Calculated properties

Crystal; Space group; Functional; Volume [Å^3/atom]
CrAs2Se6; R3; rev-vdW-DF2; 25.8